First-principles data

Calculations on LaYScAlO6 (R3, rhombohedral) with MACE-MPA-0+D3(BJ) (machine-learned potential) yield a formation energy per atom of -3.64 eV atom⁻¹.